Simulation summary

1. AbA/BcB/CaC/AbA/BcB/AbA-stacked 6-layer WSe2, sites lettered from the bottom, anions in capitals: rev-vdW-DF2 (remark: not checked against measurements; sensitive to the choice of valence shells) layer-layer binding energy per vdW interface 22.50 meV Å⁻²
2. amorphous Al2O3/amorphous InGaZnO4 heterostructure, added N atom (bonded to 1 Ga at 1.93 Å, 1 Al at 1.95 Å and 2 In at 2.14 to 2.29 Å; 0.6 Å into the amorphous InGaZnO4 from the interface) at an O vacancy with 2 N in place of 2 O beside it (charge 0; 0.6 Å into the amorphous InGaZnO4 from the interface) in a stack: HSE06 ΔSCF (remark: atoms' shifts narrowly missed their lab check; one small model of the interface; includes a wider rearrangement of the stack) XPS binding energy of N 1s from the valence-band edge of amorphous InGaZnO4, with single-line calibration to experiment 393.72 eV
3. h-BN, vacancy-N pair (VB–NB), at the measured lattice, charge 0, spin 1/2, about Cs symmetry, nucleus: B with 3 N at 1.40 to 1.46 Å, 2.84 Å from the atom with the most spin: r2SCAN on HSE06 geometries ¹¹B nuclear quadrupole coupling eQV_zz/h 3.75 MHz, site spin magnetisation (Voronoi-cell integration) -0.005 electrons
4. monoclinic HfO2, vacancy-W pair (VHf–WHf), charge -3, spin 1/2, about C1 symmetry, nucleus: O with 1 W at 1.85 Å and 1 Hf at 2.01 Å, 1.85 Å from the atom with the most spin: DFT-HSE06 ¹⁷O principal hyperfine coupling constant (smallest in magnitude) 11.9 MHz, ¹⁷O A-tensor eigenvalue of intermediate magnitude 16.1 MHz, oxygen-17 hyperfine interaction tensor eigenvalue farthest from zero -25.3 MHz, A_iso^core(¹⁷O) 7.51 MHz
5. clean GaP(001)-(2×4) in the mixed-dimer model, neutral Al atom on Ga's site, 2.36 nm² cell: r2SCAN+rVV10 (remark: this method missed its lab check) energy change on moving the atom from the sixth layer to the top layer 0.53 eV, segregation energy from the sixth atomic layer to the second atomic layer (a fourfold site next to one cation) (negative if favourable) 0.08 eV, segregation energy from the sixth atomic layer to the second atomic layer (a fourfold site next to two cations) (negative if favourable) 0.41 eV, segregation energy from the sixth atomic layer to the second atomic layer (a threefold site next to one cation) (negative if favourable) 0.45 eV, E(layer 4) − E(layer 6) -0.06 eV
6. N substituting for O near the a-Al2O3/a-InGa3Zn2O8 interface, 1.2 Å into the amorphous Al2O3 from interface 1, at a site bonded to 2 Al + 1 Ga: TASK (remark: one site in one model; shallow levels aren't counted; includes a wider rearrangement of the stack; a charge that is stable in HSE06 wasn't tried in r2SCAN) most stable defect charge state with the Fermi energy at the amorphous InGa3Zn2O8 valence-band edge 4 e, equilibrium charge state at E_F = E_C in a-InGa3Zn2O8 -1 e
7. inward hopping of N at the Al termination of RuAl(100), the most weakly bound atom of an adsorbed layer of 5.6 N atoms/nm² (4 per cell), with the others left on the surface, from its most stable site up to 2.15 Å deep to that 2.15 to 4.3 Å deep: r2SCAN+rVV10 on rescaled rev-vdW-DF2 geometries (remark: not checked against measurements; metastable, as a structure with another adatom moved lies lower; a lower minimum on the outer side makes the barrier from there higher; not the effective barrier, as the route passes a lower minimum that would trap the atom) E_TS − E_IS without zero-point energy 1.67 eV
8. the third intermediate in the aqueous cleavage of the Si-O bond of SiF3-OGa(OH)2(H2O) (a cluster model of a silicate of Ga) by OH⁻, 3 further explicit waters, etchant at 1 mol/L, associative path; at this point: adduct: B3LYP-D4/C-PCM Si–O_LG distance (LG: leaving group) 1.704 Å
9. amorphous phase of In-Ga-Zn-O with 3:2:1 cation stoichiometry, O atom (neighbours Ga at 2.01 Å (which has 5 O), In at 2.12 Å (5 O), In at 2.12 Å (5 O), Zn at 2.15 Å (5 O)), defect-free, quenched sample 1, 1 eV broadening, energy scale calibrated to ZnO's measured peak: r2SCAN with half a core hole (remark: not checked against measurements; a learned potential made the glass) σ_peak (O K-edge absorption, 1st of 3 peaks) 1.09 Mb, oxygen K-edge photoabsorption cross section at peak 2 of 3 0.91 Mb, O K-edge XAS peak height (absolute cross section, 3rd of 3 peaks) 0.82 Mb
10. gas-phase silylation Ni(dmap)2 + SiH2Cl2 → Ni(SiHCl2)(dmap) + Hdmap, Hdmap: 1-dimethylamino-2-propanol, dmap: 1-dimethylamino-2-propoxide: r2SCAN-D4//ωB97X-D3(BJ) (remark: not checked against measurements; a ground state's spin is unsure) reaction enthalpy ΔH_r (298 K) 129.7 kJ mol⁻¹
11. InAlP2 (P-4m2) with S on 6.25% of the P sites (1.4×10²¹ cm⁻³), ordered alloy, periodic array of neutral dopants, at the undoped r2SCAN lattice: DFT-r2SCAN (remark: not checked against measurements) SOC correction to E_F − E_C in a rigid-band model of the pristine host at equal electron density 0.023 eV
12. 4H-SiC (P6_3mc, no. 186), vacancy-Mg pair (VC–MgSi), 4H polytype, charge -1, Cs symmetry, local vibrational mode: the 2nd highest of 3, mostly of atoms other than the defect's Mg, in a phonon gap: RPBE at r2SCAN's lattice (remark: its lab check passed, but had no case like this) ν_harm 688 1/cm